## BBr2CsF4Pb (space group P-4m2, #115)
r2SCAN+rVV10 shifted to the HSE06 gap results
energy at which direct absorption first reaches 1 per micrometre: 3.97 eV
calculated offset of the absorption onset above the band gap: 0.18 eV
energy at which direct absorption first reaches 10 per micrometre: 3.98 eV
coefficient of direct absorption for 589 nm light: 0.00 per μm
ideal PCE at 0.5 μm absorber thickness (direct transitions only): 0.0 %

## GaO6PmTe (space group P-31c, #163)
r2SCAN results
remark: 4f levels left out
calculated band gap: 4.14 eV

## BaGeNiSr (space group R3m, #160)
r2SCAN+rVV10 results
partial DOS of Ba 5d states at EF per eV and Ba atom: 0.63
partial DOS of Sr 4d states at EF per eV and Sr atom: 0.53
partial DOS of Ni 3d states at EF per eV and Ni atom: 0.70
partial DOS of Ge 4s states at EF per eV and Ge atom: 0.028
partial DOS of Ge 4p states at EF per eV and Ge atom: 0.68

## F6HgSr (space group R-3m, #166)
r2SCAN results
Vzz(Sr): 0.79 ×10²¹ V/m²
electric field gradient asymmetry η at the strontium nucleus: 0.00
magnitude of e²qQ/h at the Sr site: 5.81 MHz
highest Sr NQR frequency: 0.969 MHz
Vzz(F): 20.2 ×10²¹ V/m²
electric field gradient asymmetry η at the fluorine nucleus: 0.25